First-principles data

r2SCAN meta-GGA predicts that tetragonal HfTiPd in P4/nmm has an interband imaginary permittivity ε″ at 0.5 eV of 30, an interband imaginary permittivity ε″ at 0.75 eV of 40, an interband imaginary permittivity ε″ at 1 eV of 39, an interband imaginary permittivity ε″ at 1.25 eV of 33, an interband imaginary permittivity ε″ at 1.5 eV of 35 and an interband imaginary permittivity ε″ at 2 eV of 23.
r2SCAN meta-GGA gives tetragonal Rh$_9$Ir$_2$Pd in P4/mmm an interband imaginary permittivity ε″ at 0.5 eV of 235, an interband imaginary permittivity ε″ at 0.75 eV of 102, an interband imaginary permittivity ε″ at 1 eV of 68, an interband imaginary permittivity ε″ at 1.25 eV of 55, an interband imaginary permittivity ε″ at 1.5 eV of 47 and an interband imaginary permittivity ε″ at 2 eV of 31.
r2SCAN meta-GGA gives monoclinic YGaGe in Cc an interband imaginary permittivity ε″ at 0.5 eV of 78, an interband imaginary permittivity ε″ at 0.75 eV of 47, an interband imaginary permittivity ε″ at 1 eV of 35, an interband imaginary permittivity ε″ at 1.25 eV of 31, an interband imaginary permittivity ε″ at 1.5 eV of 28 and an interband imaginary permittivity ε″ at 2 eV of 20.
r2SCAN+rVV10 predicts that orthorhombic SrInBi in Pnma has an interband imaginary permittivity ε″ at 0.5 eV of 20, an interband imaginary permittivity ε″ at 0.75 eV of 7.8, an interband imaginary permittivity ε″ at 1 eV of 6.4, an interband imaginary permittivity ε″ at 1.25 eV of 9.8, an interband imaginary permittivity ε″ at 1.5 eV of 15 and an interband imaginary permittivity ε″ at 2 eV of 17.